{"compound": "Ba3Sn2O7", "space_group": "Cmmm", "system": "Cl substituting for O (site 4 of 4), 1 in 14", "method": "HSE06", "substitution energy [eV]": 0.9}
{"compound": "Cs3PtH5", "space_group": "P4/mbm", "system": "Ag substituting for Pt, 1 in 4", "method": "HSE06", "remark": "doubtful: it includes the strain energy of another functional's geometry", "substitution energy [eV]": 3.4}
{"compound": "monoclinic In3Al3As4Sb2", "space_group": "P2", "system": "In-site Zn (Zn_In) (next to 2 As and 2 Sb), 1 in every 6 substituted", "method": "r2SCAN+D4", "substitution energy [eV]": 0.6}
{"compound": "ThCoSb", "space_group": "F-43m", "system": "Pt substituting for Co, 1 in 8", "method": "PET-OMat-S (machine-learned potential)", "substitution energy [eV]": -1.2}
{"compound": "famatinite Cu3SbS4", "space_group": "I-42m", "system": "Cu-site Ta (Ta_Cu) (site 1 of 2), 1 in every 12 substituted", "method": "PET-MAD-S 1.6 (machine-learned potential)", "substitution energy [eV]": -0.7}
{"compound": "tetragonal Sr2Pd4Ge3Si", "space_group": "P-4m2", "system": "Pd-site Pt (Pt_Pd) (site 3 of 3), 1 in every 16 substituted", "method": "r2SCAN", "substitution energy [eV]": -0.6}
{"compound": "NiAs-type aluminium arsenide", "system": "As-site N (N_As), 1 in every 24 substituted", "method": "LDA", "remark": "doubtful: it includes the strain energy of another functional's geometry", "substitution energy [eV]": -0.4}
{"compound": "triclinic Ta2V2C3", "space_group": "P-1", "system": "Ta-site Hf (Hf_Ta), 1 in every 10 substituted", "method": "r2SCAN", "substitution energy [eV]": -0.6}
{"compound": "rhombohedral Pd2AuSi4", "space_group": "R-3m", "system": "Si-site Ge (Ge_Si) (7-fold site), 1 in every 28 substituted", "method": "PBEsol", "substitution energy [eV]": 0.3}
{"compound": "hexagonal Sc5Si3", "space_group": "P63/mcm", "system": "Si-site In (In_Si), 1 in every 12 substituted", "method": "PBEsol", "substitution energy [eV]": 1.4}
{"compound": "hexagonal Zr4GaPN2", "space_group": "P-6m2", "system": "N-site C (C_N), 1 in every 8 substituted", "method": "PBEsol", "substitution energy [eV]": 1.6}
{"compound": "cubic Zr4Co7Ge6", "space_group": "Im-3m", "system": "Ge-site Ni (Ni_Ge), 1 in every 12 substituted", "method": "r2SCAN+rVV10", "substitution energy [eV]": 1.6}
{"compound": "rhombohedral Cd4ZnO5", "space_group": "R3m", "system": "Zn-site Cu (Cu_Zn), 1 in every 4 substituted", "method": "HSE06", "substitution energy [eV]": 2.2}
{"compound": "ε-indium(II) selenide", "system": "Se-site Pd (Pd_Se) (site 1 of 2), 1 in every 16 substituted", "method": "LDA", "remark": "doubtful: it includes the strain energy of another functional's geometry", "substitution energy [eV]": 1.4}
{"compound": "tetragonal Ca8As5S", "space_group": "I-4", "system": "As-site Sn (Sn_As) (site 2 of 2), 1 in every 10 substituted", "method": "PBEsol", "substitution energy [eV]": 1.4}
{"compound": "orthorhombic lead zirconium oxide", "space_group": "Imma", "system": "Zr-site Nb (Nb_Zr), 1 in every 6 substituted", "method": "r2SCAN+rVV10", "substitution energy [eV]": 3.0}
{"compound": "TaRhP", "space_group": "Pnma", "system": "As substituting for P, 1 in 8", "method": "HSE06", "substitution energy [eV]": 0.9}
{"compound": "pyrochlore bismuth platinate", "system": "Bi-site Cd (Cd_Bi), 1 in every 8 substituted", "method": "PBEsol", "substitution energy [eV]": -0.2}
{"compound": "tetragonal SrAcO2I", "space_group": "I4mm", "system": "I-site Br (Br_I), 1 in every 5 substituted", "method": "HSE06", "remark": "doubtful: it includes the strain energy of another functional's geometry", "substitution energy [eV]": -0.4}
{"compound": "chalcopyrite zinc silicon diphosphide", "system": "Zn-site Rh (Rh_Zn), 1 in every 8 substituted", "method": "GAM", "substitution energy [eV]": 0.8}
{"compound": "Ti5Sn2", "space_group": "C2/m", "system": "Sc substituting for Ti (site 1 of 3), 1 in 20", "method": "r2SCAN", "substitution energy [eV]": 0.0}
{"compound": "tetragonal TaMoN", "space_group": "P4/nmm", "system": "Mo-site Au (Au_Mo), 1 in every 8 substituted", "method": "MACE-MPA-0 (machine-learned potential)", "substitution energy [eV]": 1.7}
{"compound": "triclinic Bi2Sb2STe5", "space_group": "P-1", "system": "Sb-site Hf (Hf_Sb), 1 in every 6 substituted", "method": "HSE06+D3(BJ)", "remark": "doubtful", "substitution energy [eV]": -2.3}
{"compound": "cubic BaAuGe", "space_group": "P213", "system": "Au-site Cd (Cd_Au), 1 in every 8 substituted", "method": "SOGGA", "remark": "doubtful: it includes the strain energy of another functional's geometry", "substitution energy [eV]": 0.8}